Computed values

DFT (PBEsol) run on Ru3CuAl6 in Amm2 finished: lowest optical phonon frequency at Γ (imaginary shown as negative) = 89.62 cm-1
HSE06 hybrid DFT run on CdHg2Te3 in I-4m2, (100) surface, 6.9 Å film finished: electron affinity = 3.85 eV